Task: estimate the PET-OMat-S (machine-learned potential) result for rhombohedral BiLa2S (space group R-3m).
Answer: energy of formation -1.54 eV per atom